Calculated properties

Task: estimate the r2SCAN+rVV10 result for a free-standing (110) film of 8 cation layers cut from cubic (fluorite, Fm-3m) CeO2 (with 2 × (O added as a peroxide) on each face per 42 Å² cell) (remark: not checked against measurements; the k-mesh can miss a band edge).
Answer: mean IE of the two faces 5.93 eV, depth of the conduction band minimum below the vacuum level, averaged over both faces 4.61 eV and calculated Eg (counting any surface states) 1.3 eV

Task: estimate the scalar-relativistic r2SCAN result for the K–Kr pair (neutral atoms, isolated) (lowest electronic state found, positive when Kr carries the partial positive charge).
Answer: μ(R = 0.25 Å) 1.00 D, μ(R = 0.3 Å) 0.88 D, μ(R = 0.35 Å) 0.58 D, μ(R = 0.4 Å) 0.97 D, μ(R = 0.45 Å) -0.54 D and μ(R = 0.5 Å) -0.63 D

Task: estimate the LDA result for Mg-Nb codoped zincblende GaN with 8.33% and 4.17% of the cations replaced, respectively (stress-free, Ga42Mg4Nb2N48 SQS supercell, one configuration) (remark: not checked against measurements).
Answer: unit-cell parameter a 4.489 angstrom

Q: What does HSE06 on r2SCAN+rVV10 geometries give for a freestanding (100)-oriented nonpolar Pbcn ZrO2 thin film with a thickness of 5 cation layers (indexing cell: 5.0 × 5.6 × 5.2 Å, adsorbates: none) (remark: not checked against measurements; the Pbcn crystal isn't quite a minimum; it may have no barrier to the lower form; only metastable)?
A: The surface energy per unit area (mean of both faces) is 1.9 J/m^2, the ΔE vs. bulk monoclinic (P21/c) is 814.4 meV per cation and the magnitude of the vacuum-level step across the film is 0.00 eV.

Q: What does rev-vdW-DF2 give for Ti(CH3CH(CH3)O)(NH2) on N/Ti-terminated TiN(100)?
A: The intra-adsorbate C–O bond length is 1.42 angstrom and the intra-adsorbate Ti–N bond length is 2.03 angstrom.

Q: What does r2SCAN give for a C atom occupying an As lattice site in zinc-blende gallium monoarsenide in No. 216 (charge -1, Td symmetry, local vibrational mode: the only one, 3-fold degenerate)?
A: The change in harmonic wavenumber when the defect's carbon-12 atom is replaced by carbon-13 is -20.7 cm-1.

Task: estimate the r2SCAN+rVV10//rev-vdW-DF2 result for the elementary step SiH3I* + * → SiH2I* + H* on NbSi2(10-12) with Si termination (remark: not checked against measurements; a bond is so stretched that an adsorbate may be little more than its pieces).
Answer: energy of reaction with all species adsorbed separately -1.39 eV

Q: What does LAK give for a V_O in an a-Al2O3 stack with Mo(110) electrodes on both sides and 6.2 excess O/nm² (interface #1, 6.0 Å from the electrode's outermost atomic layer, in amorphous Al2O3, CN = 3 (Al), 8.9×10¹³/cm²) (remark: one site in one model)?
A: The charge state of the defect when the electrode sets the Fermi level is 2 e.

Task: estimate the BEEF-vdW on rev-vdW-DF2 geometries result for an ordered monolayer of the thiol C8H18S (R-SH → RS* + ½ H2, R = octyl) on bare Ta(110) surface (remark: this kind of calculation missed its lab check).
Answer: packing density with the lowest energy per molecule among 3.72, 4.35 and 5.21 3.72 molecules/nm²

Task: estimate the r2SCAN-D4/SMD//B3LYP-D4 result for the oxidation of the In–P bond in the InP cluster model In(OH)2(H2O)-PH2 by Br2 in aqueous solution (3 further explicit waters, etchant at 1 mol/L) (remark: this method missed its lab check; includes the metal's uptake of water; the metal may hold too few waters).
Answer: complexation free energy at 25 °C (reactant complex minus separated reactants) -3.2 kJ/mol and product-complex free energy at 25 °C, referenced to the free reactants -300.7 kJ/mol

Q: What does r2SCAN-D4//ωB97X-D3(BJ) give for the gas-phase dissociative electron attachment e⁻ + GaCl → Ga + Cl⁻ (remark: not checked against measurements)?
A: The 0 K thermochemical threshold energy is 1.23 eV.

Task: estimate the PBEsol on r2SCAN geometries result for interstitial Cu in amorphous MoN (relaxed from the largest voids, site-averaged) (remark: the same calculation in r2SCAN missed its lab check; a learned potential made the glass; some hops end in hardly any well; single hops understate the barrier to diffusion).
Answer: smallest single-jump activation barrier 0.93 eV and solution energy at the transition state of the lowest-barrier hop (bulk Cu reference) 1.64 eV

Task: estimate the transition-state theory on optB88-vdW//r2SCAN+rVV10 result for the reaction [C4H9S]* + MoCl5 → Cl* + [C4H9S]MoCl4 at a full inhibitor layer of butanethiol (bound by BuSH + OH* → C4H9S* + H2O; 4.1 per nm²), less one molecule per cell, on a-MoO3 surface (4.1 OH nm⁻²) representing the native oxide of molybdenum (1.46 nm² surface unit cell, gas-phase pressure of 10 Pa) (remark: not checked against measurements; a structure isn't fully relaxed; one patch of a glass that a learned potential made; other bonds change too; with estimated vibrations).
Answer: log10 of the net rate per site in s⁻¹ at 250 °C, ignoring competing reactions 1.4, log10 of the net rate per site in s⁻¹ at 400 °C, ignoring competing reactions 1.6 and log10 of the net rate per site in s⁻¹ at 550 °C, ignoring competing reactions 1.3

Q: What does transition-state theory on HSE06-D3(BJ)//r2SCAN+rVV10 give for tricarbonyl(trimethylenemethane)ruthenium adsorbed on a full inhibitor layer of (dimethylamino)trimethylsilane (bound by SiMe3(NMe2) + H* → SiC3H9* + C2H7N; 2.8 per nm²) on a-SiO2 slab with 4.1 surface OH per nm² (1.45 nm² surface unit cell, gas-phase pressure of 10 Pa) (remark: not checked against measurements; one patch of a glass that a learned potential made; the slab has a lower form; with estimated vibrations)?
A: The lg θeq for molecular adsorption at 250 °C, with no reactions considered is -9.0.

Q: What does PBE0-D3(BJ)//ωB97X-D3(BJ) give for the gas-phase dissociative electron attachment e⁻ + AlMe(NMe3) → Al(NMe3) + CH3⁻ (remark: not checked against measurements)?
A: The 0 K thermochemical threshold energy is 2.88 eV.

Q: What does HSE06 on r2SCAN+rVV10 geometries give for a free-standing brookite TiO2 nanosheet with (010) faces and 4 cation layers (indexing cell: 9.2 × 5.4 × 5.1 Å, adsorbates: none) (remark: not checked against measurements; these methods wrongly put other TiO2 phases below rutile)?
A: The energy relative to bulk rutile (P42/mnm) is 291.9 meV per cation and the bulk transformation energy from rutile (P42/mnm) to the polymorph from which the slab was cut is -41.7 meV per cation.

Task: estimate the r2SCAN+rVV10 result for the reaction Si-CH3 + HF → Si-F + CH4 of one molecule with one Si-CH3 bond in Si30C10O55H30 supercell representing OSG (SiCOH) with 1 terminal methyl per 3 Si (pre-reaction complex at one 1.84 Å Si–C bond chosen for a low-energy transition state, attacked Si bonded to 3 O and 1 C, leaving C bonded to 3 H and 1 Si at 110°, 111° and 112° to that bond) (remark: the glass is a bond-switching model).
Answer: interatomic distance from the attacked Si center to the leaving-group C 1.83 angstrom, interatomic distance from the attacked Si center to the F of the reacting molecule 3.40 angstrom, distance between the attacking molecule's fluorine and the transferring hydrogen 0.95 angstrom and distance of the transferred hydrogen atom from the leaving carbon atom 3.26 angstrom

Q: What does rev-vdW-DF2 give for the (100) surface of RhSi in Pnma (outer planes as cut: Si/Si/Rh/Rh at depths of 0.0/0.7/1.7/1.8 Å, axes: 5.6 × 3.1 × 6.4 Å) (remark: not checked against measurements)?
A: The electron work function is 5.0 eV.

Task: estimate the ωB97X-D3(BJ) result for gaseous WCl5(AsH3)⁻ (triplet, anion of: (arsine)pentachlorotungsten).
Answer: ZPVE 0.851 eV

Task: estimate the r2SCAN ΔSCF result for an Al atom occupying a Ga lattice site complexed with a Sn atom occupying an In lattice site in indium gallium zinc oxide in No. 10 (Ga and Zn ordered in rows, charge +1, on the In site with 6 O at 2.17 to 2.23 Å, atom: O with 1 Al at 1.94 Å, 1 Sn at 2.13 Å and 2 In at 2.27 Å, 1.9 Å from the defect) (remark: such values missed their lab check).
Answer: oxygen 1s core-electron binding energy minus its value at the same site in the defect-free lattice 0.55 eV, O 1s core-level shift with respect to the site-averaged pristine bulk value 0.45 eV, initial-state term of ΔEB(O 1s) (defective minus perfect crystal, same site) 0.46 eV and final-state term of the O 1s CLS (referenced to the equivalent site in the defect-free bulk) 0.09 eV

Q: What does harmonic transition-state theory on rev-vdW-DF2 give for the elementary step SiH2Cl* + * → SiHCl* + H* on TaSi2(10-12) with Si termination (remark: this method missed its lab check on barriers; further bonds break past the saddle)?
A: The lg(k_fwd/s⁻¹) at 200 °C is 13.0, the lg(k_fwd/s⁻¹) at 300 °C is 13.1, the lg(k_fwd/s⁻¹) at 400 °C is 13.1 and the log10 of the reverse rate constant in s⁻¹ at 300 °C, per site at unit coverages is 10.3.

Task: estimate the RPBE result for an Ru adatom on the (11-20) surface of hcp Ru (bigger slab supercell, 160 atomic sites, without reconstruction) (remark: the same calculation in r2SCAN missed its lab check; uses lower magnetic states in which it wasn't relaxed; this ideal face wouldn't be stable in equilibrium).
Answer: hopping barrier along [001] 0.76 eV and barrier height for migration crosswise to [001] 1.36 eV

Task: estimate the r2SCAN+rVV10//rev-vdW-DF2 result for CH3C(C)CH3 adsorbed on Mo(110) (remark: the same calculation in rev-vdW-DF2 missed its lab check).
Answer: formation energy relative to CH4(g) and H2(g) 2.57 eV

Task: estimate the r2SCAN-D4//ωB97X-D3(BJ) result for dissociative electron ionisation of an isolated Mo(O)H molecule into MoH⁺, atomic oxygen and 2 outgoing electrons (remark: not checked against measurements).
Answer: 0 K thermochemical threshold energy 13.84 eV

Q: What does ωB97M-V//r2SCAN+rVV10 give for the reaction Fe* + 3 Hacac(g) → Fe vacancy holding 3 H + Fe(acac)3(g) at a top Fe atom (originally bonded to 5 O) on bare α-Fe2O3(01-12) (1.35 nm² cell) (remark: r2SCAN+rVV10 missed its lab check on which materials etch; another spin state is close in energy)?
A: The overall reaction energy per atom removed is -1.92 eV.

Task: estimate the PBE0-D3(BJ)//ωB97X-D3(BJ) result for the gas-phase dissociative ionization e⁻ + SiCl2(NHMe2) → SiCl2 + HNMe2⁺ + 2 e⁻ (remark: not checked against measurements).
Answer: 0 K thermochemical threshold energy 9.29 eV

Q: What does r2SCAN give for the Frank partial of vacancy type in SiC in F-43m (Burgers vector 1/3⟨111⟩, line along ⟨110⟩, fault plane (111), lowest core structure found, dipole array with cores 13 Å apart) (remark: not checked against measurements; the cell has little or no gap, so it may not be converged; a split core, whose energy depends on the cell)?
A: The E_core (rc = b, mean of C and Si cores) is 1.902 eV/Å and the total energy per unit length of dislocation line, E_core + Eel + ESF, C/Si core average is 2.354 eV/Å.

Q: What does ωB97X-D3(BJ) give for gaseous MoBr(CO)⁺ (quintet, cation of: bromo(carbonyl)molybdenum)?
A: The d(Mo–Br) is 2.348 angstrom, the d(Mo–C) is 2.134 angstrom and the Br–Mo–C angle is 95 °.

Task: estimate the optB88-vdW//rev-vdW-DF2 result for BH2N(C(CH3)(NCH3))(CH3)* → Me-amd* + BH2* on the Ir(111) surface (Me-amd: N,N'-dimethylacetamidinate) (remark: not checked against measurements; a bond is so stretched that an adsorbate may be little more than its pieces).
Answer: energy of reaction with all species adsorbed separately 0.19 eV

Task: estimate the transition-state theory on r2SCAN+rVV10 result for the reaction [C4H7O2]* + MoCl5 → Cl* + [C4H7O2]MoCl4* at a full inhibitor layer of butanoic acid (bound by nPrCOOH + OH* → C4H7O2* + H2O; 4.5 per nm²) on a-Al2O3 slab with 7.2 surface OH per nm² (1.11 nm² surface unit cell, gas-phase pressure of 10 Pa) (remark: not checked against measurements; from a constrained structure, not a true saddle; one patch of a glass that a learned potential made; the constraint may raise the top; the slab has a lower form; with estimated vibrations).
Answer: Ea(from adsorbed state, 400 °C) in the Arrhenius rate law 0.74 eV, log10 of the prefactor of the reaction from the adsorbed state in s⁻¹ at 400 °C 10.3, log10 k_fwd (k_fwd in s⁻¹, adsorbed reactant) at 400 °C 4.8 and lg(rf / s⁻¹) per site, reverse reaction excluded, T = 400 °C -4.5

Task: estimate the r2SCAN result for interstitial H in amorphous In-Ga-Zn oxide (In:Ga:Zn = 1:1:4) (charge 0, with H bonded to Zn at 1.73 Å, Zn at 2.02 Å, and 2.45 Å from the nearest O) (remark: a learned potential made the glass).
Answer: Bader net charge on hydrogen -0.16 e

Task: estimate the LDA result for Ca2HfO4 in the Ruddlesden-Popper structure ((001) film at +2% biaxial strain, space group Pbca, the ideal Ruddlesden-Popper cell's axes a ≤ b, single domain at 0 K and fixed strain) (remark: not checked against measurements).
Answer: average static dielectric constant 20.1, through-thickness static relative permittivity 13.2, static εr (E ∥ a) 23.5, b-axis static k value 23.5 and static permittivity εc 13.2